B2 AlNi (Pm-3m), germanium at the aluminum position, 1 in 16 | AM05 (remark: doubtful: it includes the strain energy of another functional's geometry) | substitution energy: 0.80 eV